First-principles data

DFT (r2SCAN) predicts that S at the (10-12)[1-210] symmetric tilt grain boundary in hcp Ru (solute in place of Ru, solute density per area 1.46 nm⁻²) has a minimum S-Ru internuclear distance of 2.40 Å, a net Bader charge of the S solute atom of -0.61 e and an increase in normal expansion over the pure, solute-free grain boundary of -0.05 Å.
DFT (r2SCAN) predicts that S_i migration in RuAl in Pm-3m (S adjacent to 4 Ru and 3 Al at the highest saddle of the three-dimensional diffusion path, with host Ru shifted out of lattice positions) has a shortest sulfur-ruthenium distance of 2.08 Å, a shortest sulfur-aluminum distance of 2.12 Å, an off-center displacement of S from the vacancy at the nearest ideal Ru site of 1.24 Å and a S hop length of 2.11 Å.